rev-vdW-DF2 gives Rh(acac)3(ads) → Rh(acac)2(ads) + acac(ads) on NH-precovered Rh(211) (5.6 NH/nm²) (1.78 nm² cell, acac: acetylacetonate) (remark: DFT didn't follow the whole path) a stretched Rh-O bond length in the TS geometry (bond breaking) of 2.04 Å, a modulus of the imaginary harmonic frequency of the transition structure on a rigid slab of 80 cm-1, a net Bader charge on the adsorbate in the activated complex of -0.28 e and a zero-point vibrational energy correction to the forward reaction barrier of -0.04 eV.